- solid Ga(C3H9As)I3 (C3H9As has SMILES C[As](C)C), molecular crystal, space group P-1: rev-vdW-DF2 d_avg(Ga–I) 2.568 Å, d_avg(Ga–As) 2.489 Å, min. intermol. I-H dist. 3.21 Å, min. intermol. I-C dist. 3.83 Å, closest approach of iodine atoms in different molecules 4.26 Å